1. the reaction SiH3N(CH3)2* → N(CH3)2* + SiH3* on Ni/Si-terminated NiSi(111) precovered with 1.9 acac per nm², 1.54 nm² cell, acac: acetylacetonate: harmonic transition-state theory on RPBE//rev-vdW-DF2 (remark: an adsorbed state may be short-lived; no saddle, and the path may rise further; may be too fast, as any rise to the separated fragments isn't counted; the reactant is unbound in this method, so this means little) lg(k<sub>fwd</sub>/s⁻¹) at 200 °C 3.8, lg(k<sub>fwd</sub>/s⁻¹) at 300 °C 5.0, lg(k<sub>fwd</sub>/s⁻¹) at 400 °C 5.8
2. Ir_Mo defect 1.7 Å beneath the Si-terminated hexagonal MoSi<sub>2</sub>(10-11) surface: rev-vdW-DF2 perpendicular height of iridium measured from the outermost atoms of the clean surface -1.93 angstrom, off-site relaxation distance of iridium 0.27 angstrom, nearest-neighbor Ir–Si distance 2.45 angstrom, Bader charge on Ir -1.30 e, maximum host-atom displacement 0.26 angstrom
3. amorphous indium gallium oxide with an atomic In:Ga ratio of 2:1, In atom (bonded to 5 O; 3.95 Å from the defect) at interstitial H (charge -1; as a hydroxyl; nearest metals Ga at 2.3 Å, Ga at 2.4 Å, In at 2.6 Å, In at 2.8 Å and Ga at 3.0 Å): HSE06 on r²SCAN geometries (remark: such values missed their lab check, which had only other elements; a learned potential made the glass; it may ionize in a larger cell; metals trap two of the electrons, and in HSE06 such forms are almost never as stable as charge +1; includes a lasting rearrangement of the glass; the sign means little, as η is near 1) ¹¹⁵In quadrupolar coupling constant C_Q -368 MHz
4. Si(100)-(2×1), with one F on each dimer atom, Si atom (in C6H15O3Si; bonded to 3 O, and to F of the surface) of reacted Si(OEt)4 (split into C6H15FO3Si (with F from the slab, with no bond to the surface) and C2H5O (on Si)), coverage 0.85 per nm²: HSE06 ΔSCF on r²SCAN+rVV10 geometries (remark: not checked against measurements; other products may be lower) core-level Si 2p3/2 binding-energy shift (relative to Si bonded to 4 O in gaseous Si(OEt)4) 0.63 eV
5. single Cl atom inserted into amorphous W<sub>36</sub>Si<sub>14</sub>N<sub>50</sub>, in one cell, at the most stable site, with nearby atoms Si 2.12, W 2.53, W 3.14 Å away, without zero-point energy: PBEsol on rescaled r²SCAN geometries (remark: not checked against measurements; a site's energy may be too low, if the glass itself settled; a cell of the glass isn't fully settled; a most stable site has a host atom moved to another place, and a lower one may have been missed; a learned potential made the glass) lowest site solution energy per atom referenced to gaseous Cl<sub>2</sub> -0.90 eV
6. loss of one H atom from adsorbed CH<sub>3</sub>OH to the Ir(211) surface, leaving CH<sub>2</sub>OH* and H*, at a CH<sub>2</sub>CHCH<sub>2</sub> precoverage of 1.8 per nm², surface cell area 1.09 nm²: rev-vdW-DF2 (remark: this method missed its lab check on clean surfaces' barriers) activation energy from the adsorbed reactant 0.51 eV, reverse barrier height, E<sub>b</sub>,rev, from products at infinite separation on the surface 1.29 eV, ΔΔE_TS (covered − clean, each vs. gas phase) 0.22 eV
7. ZB gallium arsenide, defect pair of N replacing As and Se replacing As, charge 0, spin 1/2, about Cs symmetry, nucleus: Se with 4 Ga at 2.53 to 2.70 Å, part of the defect, 2.7 Å from the atom with the most spin: r²SCAN on HSE06 geometries (remark: this charge is never the stable one; the cell is far too small for this state; rough, as it's sensitive to the k-mesh; the isotropic part lacks core polarization; in a test radical the isotropic part was over 25% off the all-electron value) selenium-77 isotropic hfcc 49.1 MHz, anisotropic ⁷⁷Se hyperfine coupling constant b (A∥ = a + 2b) 5.61 MHz
8. alpha-quartz silica, Tc replacing Si, spin-polarized, total moment 1 μB at charge state +2 and 2 μB at charge state +1: r²SCAN (remark: such energies were too low in their lab check) vertical photoluminescence energy for electron capture at charge +2 5.37 eV, vertical valence-band-to-defect transition energy, initial charge +2 1.23 eV
9. tetragonal TiAlN<sub>2</sub> [I4<sub>1</sub>/amd], I interstitial, I replaces N and the displaced N goes off-lattice (lowest-energy site), neighbours 3 Al/3 Ti/11 N: r²SCAN Bader charge on I -0.84 e, iodine atomic volume V from Bader partitioning 20.6 Å³
10. O vacancy with added F near the interface of amorphous SiO<sub>2</sub> on β-Ga<sub>2</sub>O<sub>3</sub>(-201), 1.0 Å on the β-Ga<sub>2</sub>O<sub>3</sub> side of interface 1: TASK (remark: one site in one model; shallow levels aren't counted) lowest-formation-energy charge state, E<sub>F</sub> at VBM of β-Ga<sub>2</sub>O<sub>3</sub> 1 e, stable charge state at E<sub>F</sub> = CBM of β-Ga<sub>2</sub>O<sub>3</sub> -1 e
11. wurtzite aluminum nitride [P6<sub>3</sub>mc], Ir replacing Al, charge +1, spin 1/2, about C1 symmetry, nucleus: Al with 4 N at 1.88 to 1.89 Å, 3.23 Å from the atom with the most spin: HSE (remark: the isotropic part lacks core polarization) ²⁷Al isotropic hyperfine coupling constant 22.0 MHz, ²⁷Al anisotropic hyperfine constant b (A∥ = a + 2b) 2.08 MHz
12. post-reaction complex of the ligand exchange RuOF<sub>4</sub> + AlI<sub>3</sub> → RuOF<sub>3</sub>I + AlFI<sub>2</sub> in the gas phase, in the singlet electronic state: ωB97X-D3(BJ) scissile Ru–F bond distance 2.26 angstrom, bond order (Mayer) of the Ru–F bond broken on going from reactants to products 0.31, scissile Al–I bond distance 4.80 angstrom, bond order (Mayer) of the Al–I bond broken on going from reactants to products 0.00, Ru–I separation for the bond created by the reaction 2.51 angstrom, Ru-I Mayer bond order (bond formed by the reaction) 1.27